melt-quenched amorphous ZnO–Al2O3–In2O3–SiO2 (68.3 mol% ZnO, 16.1 mol% Al2O3, 8.1 mol% In2O3, 7.5 mol% SiO2)
functional: r2SCAN+rVV10
remark: a learned potential made the glass
vibrational specific heat (harmonic, T = 500 K): 0.623 J/(g K)
vibrational specific heat (harmonic, T = 600 K): 0.646 J/(g K)

melt-quenched amorphous Ta2O5–SiO2 (53.8 mol% Ta2O5, 46.2 mol% SiO2)
functional: r2SCAN+rVV10
remark: a learned potential made the glass
vibrational specific heat (harmonic, T = 500 K): 0.412 J/(g K)
vibrational specific heat (harmonic, T = 600 K): 0.430 J/(g K)

amorphous Zr63Al22Cu15
functional: DFT (r2SCAN)
remark: a learned potential made the glass
vibrational specific heat (harmonic, T = 100 K): 0.221 J/(g K)
vibrational specific heat (harmonic, T = 150 K): 0.274 J/(g K)
vibrational specific heat (harmonic, T = 200 K): 0.300 J/(g K)
vibrational specific heat (harmonic, T = 250 K): 0.314 J/(g K)
vibrational specific heat (harmonic, T = 300 K): 0.322 J/(g K)
vibrational specific heat (harmonic, T = 400 K): 0.330 J/(g K)

a-Co60Fe21Nb12Ta7 (at.%)
functional: DFT (r2SCAN)
remark: a learned potential made the glass
vibrational specific heat (harmonic, T = 500 K): 0.343 J/(g K)
vibrational specific heat (harmonic, T = 600 K): 0.346 J/(g K)

a-Co50W50
functional: DFT (r2SCAN)
remark: a learned potential made the glass; some cells are partly ordered
vibrational specific heat (harmonic, T = 500 K): 0.201 J/(g K)
vibrational specific heat (harmonic, T = 600 K): 0.202 J/(g K)

amorphous Ge25Sb16Se59
functional: r2SCAN+rVV10
remark: a learned potential made the glass
vibrational specific heat (harmonic, T = 500 K): 0.291 J/(g K)
vibrational specific heat (harmonic, T = 600 K): 0.293 J/(g K)

melt-quenched amorphous C53H40Si7 (mass density 1.927 g cm⁻³)
functional: r2SCAN+rVV10
remark: a learned potential made the glass
vibrational specific heat (harmonic, T = 500 K): 1.55 J/(g K)
vibrational specific heat (harmonic, T = 600 K): 1.75 J/(g K)

amorphous In52Zn48 oxide
functional: r2SCAN+rVV10
remark: a learned potential made the glass
vibrational specific heat (harmonic, T = 100 K): 0.192 J/(g K)
vibrational specific heat (harmonic, T = 150 K): 0.274 J/(g K)
vibrational specific heat (harmonic, T = 200 K): 0.335 J/(g K)
vibrational specific heat (harmonic, T = 250 K): 0.378 J/(g K)
vibrational specific heat (harmonic, T = 300 K): 0.409 J/(g K)
vibrational specific heat (harmonic, T = 400 K): 0.445 J/(g K)

melt-quenched amorphous HfO2–Al2O3 (94.7 mol% HfO2, 5.3 mol% Al2O3)
functional: r2SCAN+rVV10
remark: a learned potential made the glass
vibrational specific heat (harmonic, T = 100 K): 0.118 J/(g K)
vibrational specific heat (harmonic, T = 150 K): 0.176 J/(g K)
vibrational specific heat (harmonic, T = 200 K): 0.222 J/(g K)
vibrational specific heat (harmonic, T = 250 K): 0.257 J/(g K)
vibrational specific heat (harmonic, T = 300 K): 0.283 J/(g K)
vibrational specific heat (harmonic, T = 400 K): 0.316 J/(g K)

melt-quenched amorphous HfO2–TiO2–Al2O3 (80.4 mol% HfO2, 13.8 mol% TiO2, 5.8 mol% Al2O3)
functional: r2SCAN+rVV10
remark: a learned potential made the glass
vibrational specific heat (harmonic, T = 100 K): 0.124 J/(g K)
vibrational specific heat (harmonic, T = 150 K): 0.189 J/(g K)
vibrational specific heat (harmonic, T = 200 K): 0.241 J/(g K)
vibrational specific heat (harmonic, T = 250 K): 0.280 J/(g K)
vibrational specific heat (harmonic, T = 300 K): 0.310 J/(g K)
vibrational specific heat (harmonic, T = 400 K): 0.347 J/(g K)

melt-quenched amorphous Si0.69Ca0.31O0.68N0.68
functional: r2SCAN+rVV10
remark: a learned potential made the glass
vibrational specific heat (harmonic, T = 100 K): 0.241 J/(g K)
vibrational specific heat (harmonic, T = 150 K): 0.392 J/(g K)
vibrational specific heat (harmonic, T = 200 K): 0.517 J/(g K)
vibrational specific heat (harmonic, T = 250 K): 0.622 J/(g K)
vibrational specific heat (harmonic, T = 300 K): 0.707 J/(g K)
vibrational specific heat (harmonic, T = 400 K): 0.831 J/(g K)

amorphous Hf51Ba28Ti21 oxide
functional: r2SCAN+rVV10
remark: a learned potential made the glass
vibrational specific heat (harmonic, T = 100 K): 0.147 J/(g K)
vibrational specific heat (harmonic, T = 150 K): 0.208 J/(g K)
vibrational specific heat (harmonic, T = 200 K): 0.256 J/(g K)
vibrational specific heat (harmonic, T = 250 K): 0.290 J/(g K)
vibrational specific heat (harmonic, T = 300 K): 0.316 J/(g K)
vibrational specific heat (harmonic, T = 400 K): 0.348 J/(g K)

melt-quenched amorphous Ge8Te42S50 (at.%)
functional: r2SCAN+rVV10
remark: a learned potential made the glass
vibrational specific heat (harmonic, T = 500 K): 0.321 J/(g K)
vibrational specific heat (harmonic, T = 600 K): 0.324 J/(g K)

amorphous Ti71Al20Nb9 oxide
functional: r2SCAN+rVV10
remark: a learned potential made the glass
vibrational specific heat (harmonic, T = 100 K): 0.225 J/(g K)
vibrational specific heat (harmonic, T = 150 K): 0.376 J/(g K)
vibrational specific heat (harmonic, T = 200 K): 0.500 J/(g K)
vibrational specific heat (harmonic, T = 250 K): 0.594 J/(g K)
vibrational specific heat (harmonic, T = 300 K): 0.665 J/(g K)
vibrational specific heat (harmonic, T = 400 K): 0.757 J/(g K)

melt-quenched amorphous La2O3–ZrO2–HfO2 (33.3 mol% La2O3, 53.3 mol% ZrO2, 13.3 mol% HfO2)
functional: r2SCAN+rVV10
remark: a learned potential made the glass
vibrational specific heat (harmonic, T = 500 K): 0.415 J/(g K)
vibrational specific heat (harmonic, T = 600 K): 0.425 J/(g K)

melt-quenched amorphous ZrO2–Ta2O5–HfO2 (60.8 mol% ZrO2, 26.6 mol% Ta2O5, 12.7 mol% HfO2)
functional: r2SCAN+rVV10
remark: a learned potential made the glass
vibrational specific heat (harmonic, T = 100 K): 0.140 J/(g K)
vibrational specific heat (harmonic, T = 150 K): 0.213 J/(g K)
vibrational specific heat (harmonic, T = 200 K): 0.271 J/(g K)
vibrational specific heat (harmonic, T = 250 K): 0.314 J/(g K)
vibrational specific heat (harmonic, T = 300 K): 0.346 J/(g K)
vibrational specific heat (harmonic, T = 400 K): 0.387 J/(g K)

amorphous Al84Hf16 oxide
functional: r2SCAN+rVV10
remark: a learned potential made the glass
vibrational specific heat (harmonic, T = 100 K): 0.171 J/(g K)
vibrational specific heat (harmonic, T = 150 K): 0.293 J/(g K)
vibrational specific heat (harmonic, T = 200 K): 0.401 J/(g K)
vibrational specific heat (harmonic, T = 250 K): 0.489 J/(g K)
vibrational specific heat (harmonic, T = 300 K): 0.558 J/(g K)
vibrational specific heat (harmonic, T = 400 K): 0.653 J/(g K)

a-Zr78P22 (at.%)
functional: DFT (r2SCAN)
remark: a learned potential made the glass
vibrational specific heat (harmonic, T = 500 K): 0.312 J/(g K)
vibrational specific heat (harmonic, T = 600 K): 0.314 J/(g K)

melt-quenched amorphous Hf0.6Sc0.3Al0.1O1.08N0.48
functional: r2SCAN+rVV10
remark: a learned potential made the glass
vibrational specific heat (harmonic, T = 500 K): 0.384 J/(g K)
vibrational specific heat (harmonic, T = 600 K): 0.397 J/(g K)

amorphous La77Lu23 oxynitride with 14% N
functional: r2SCAN+rVV10
remark: a learned potential made the glass
vibrational specific heat (harmonic, T = 100 K): 0.161 J/(g K)
vibrational specific heat (harmonic, T = 150 K): 0.221 J/(g K)
vibrational specific heat (harmonic, T = 200 K): 0.261 J/(g K)
vibrational specific heat (harmonic, T = 250 K): 0.286 J/(g K)
vibrational specific heat (harmonic, T = 300 K): 0.303 J/(g K)
vibrational specific heat (harmonic, T = 400 K): 0.323 J/(g K)

melt-quenched amorphous In2O3–Al2O3–ZrO2 (50.4 mol% In2O3, 26.5 mol% Al2O3, 23 mol% ZrO2)
functional: r2SCAN+rVV10
remark: a learned potential made the glass
vibrational specific heat (harmonic, T = 100 K): 0.177 J/(g K)
vibrational specific heat (harmonic, T = 150 K): 0.267 J/(g K)
vibrational specific heat (harmonic, T = 200 K): 0.339 J/(g K)
vibrational specific heat (harmonic, T = 250 K): 0.393 J/(g K)
vibrational specific heat (harmonic, T = 300 K): 0.433 J/(g K)
vibrational specific heat (harmonic, T = 400 K): 0.485 J/(g K)

melt-quenched amorphous W53Ta5B37N5 (at.%)
functional: DFT (r2SCAN)
remark: a learned potential made the glass
vibrational specific heat (harmonic, T = 500 K): 0.204 J/(g K)
vibrational specific heat (harmonic, T = 600 K): 0.210 J/(g K)

melt-quenched amorphous In2O3–ZnO–Al2O3 (44.2 mol% In2O3, 45 mol% ZnO, 10.9 mol% Al2O3)
functional: r2SCAN+rVV10
remark: a learned potential made the glass
vibrational specific heat (harmonic, T = 100 K): 0.186 J/(g K)
vibrational specific heat (harmonic, T = 150 K): 0.270 J/(g K)
vibrational specific heat (harmonic, T = 200 K): 0.335 J/(g K)
vibrational specific heat (harmonic, T = 250 K): 0.383 J/(g K)
vibrational specific heat (harmonic, T = 300 K): 0.417 J/(g K)
vibrational specific heat (harmonic, T = 400 K): 0.460 J/(g K)

melt-quenched amorphous Ge13Sb35Te25Se27 (at.%)
functional: r2SCAN+rVV10
remark: a learned potential made the glass
vibrational specific heat (harmonic, T = 500 K): 0.234 J/(g K)
vibrational specific heat (harmonic, T = 600 K): 0.235 J/(g K)

melt-quenched amorphous SiO2–P2O5–ZrO2 (76.8 mol% SiO2, 8.1 mol% P2O5, 15.1 mol% ZrO2)
functional: r2SCAN+rVV10
remark: a learned potential made the glass
vibrational specific heat (harmonic, T = 500 K): 0.862 J/(g K)
vibrational specific heat (harmonic, T = 600 K): 0.917 J/(g K)

amorphous Ta84Hf16 oxide
functional: r2SCAN+rVV10
remark: a learned potential made the glass
vibrational specific heat (harmonic, T = 100 K): 0.125 J/(g K)
vibrational specific heat (harmonic, T = 150 K): 0.183 J/(g K)
vibrational specific heat (harmonic, T = 200 K): 0.228 J/(g K)
vibrational specific heat (harmonic, T = 250 K): 0.262 J/(g K)
vibrational specific heat (harmonic, T = 300 K): 0.288 J/(g K)
vibrational specific heat (harmonic, T = 400 K): 0.322 J/(g K)

melt-quenched amorphous HfO2-TiO2 (molar ratio 62:38)
functional: r2SCAN+rVV10
remark: a learned potential made the glass
vibrational specific heat (harmonic, T = 500 K): 0.412 J/(g K)
vibrational specific heat (harmonic, T = 600 K): 0.426 J/(g K)

a-Co84Nb16 (at.%)
functional: DFT (r2SCAN)
remark: a learned potential made the glass; some cells are partly ordered
vibrational specific heat (harmonic, T = 500 K): 0.377 J/(g K)
vibrational specific heat (harmonic, T = 600 K): 0.380 J/(g K)

a-Zr80Ti20
functional: DFT (r2SCAN)
remark: a learned potential made the glass
vibrational specific heat (harmonic, T = 500 K): 0.298 J/(g K)
vibrational specific heat (harmonic, T = 600 K): 0.299 J/(g K)

melt-quenched amorphous SiO2–Na2O–Li2O (76.5 mol% SiO2, 12.3 mol% Na2O, 11.1 mol% Li2O)
functional: r2SCAN+rVV10
remark: a learned potential made the glass
vibrational specific heat (harmonic, T = 500 K): 1.07 J/(g K)
vibrational specific heat (harmonic, T = 600 K): 1.13 J/(g K)

melt-quenched amorphous Ge41As28Te31 (at.%)
functional: r2SCAN+rVV10
remark: a learned potential made the glass
vibrational specific heat (harmonic, T = 500 K): 0.272 J/(g K)
vibrational specific heat (harmonic, T = 600 K): 0.273 J/(g K)

melt-quenched amorphous Ge10Sb8Te82 (at.%)
functional: r2SCAN+rVV10
remark: a learned potential made the glass
vibrational specific heat (harmonic, T = 500 K): 0.203 J/(g K)
vibrational specific heat (harmonic, T = 600 K): 0.204 J/(g K)